Calculated properties

Crystal & Space group & Method & Result \\
\hline
LaTc$_{2}$P$_{2}$ & I4/mmm & PBEsol & αK_T (PBEsol, 300 K) 2.98 MPa/K \\
Li4Ni3Zn3 & R3m & PBEsol & αK_T (PBEsol, 300 K) 4.74 MPa/K \\
Na$_{2}$TmTl$_{5}$ & P4/mmm & PBEsol & αK_T (PBEsol, 300 K) 2.72 MPa/K; adiabatic dT/dP at T = 300 K (DFT-PBEsol) 18.1 K/GPa \\
YbCdGe & P-62m & PBEsol & αK_T (PBEsol, 300 K) 3.28 MPa/K \\
PaTaMo$_{2}$ & Fm-3m & PBEsol & αK_T (PBEsol, 300 K) 4.58 MPa/K \\
ScNbN2 & P63/mmc & PBEsol & αK_T (PBEsol, 300 K) 4.49 MPa/K \\
LaRuPO & P4/nmm & PBEsol & αK_T (PBEsol, 300 K) 2.29 MPa/K; PBEsol magnitude of the thermal pressure coefficient αK_T at T = 300 K 2.29 MPa/K \\
Nb$_{3}$Ga$_{2}$ & P4/mbm & PBEsol & αK_T (PBEsol, 300 K) 3.84 MPa/K; abs(mean α$_{L}$) (PBEsol, 300 K) 7.1 10⁻⁶/K \\
L10 TaIr & - & PBEsol & αK_T (PBEsol, 300 K) 6.19 MPa/K; abs(mean α$_{L}$) (PBEsol, 300 K) 7.0 10⁻⁶/K \\
Sc2BN & Cmcm & PBEsol & αK_T (PBEsol, 300 K) 3.53 MPa/K \\
NbOs$_{3}$ & P6$_{3}$/mmc & PBEsol & αK_T (PBEsol, 300 K) 7.09 MPa/K; abs(mean α$_{L}$) (PBEsol, 300 K) 6.8 10⁻⁶/K \\
praseodymium lead nitride (Pr2PbN) & #194 & PBEsol & αK_T (PBEsol, 300 K) 2.37 MPa/K \\
NaCdSb & F-43m & PBEsol & αK_T (PBEsol, 300 K) 2.21 MPa/K; adiabatic dT/dP at T = 300 K (DFT-PBEsol) 12.6 K/GPa \\
Nb2SnC MAX phase & P63/mmc & PBEsol & αK_T (PBEsol, 300 K) 3.61 MPa/K \\
Ti$_{3}$B$_{4}$ & Immm & PBEsol & αK_T (PBEsol, 300 K) 3.74 MPa/K \\
Zr$_{3}$Cu$_{4}$Ge$_{2}$ & P-62m & PBEsol & αK_T (PBEsol, 300 K) 4.58 MPa/K \\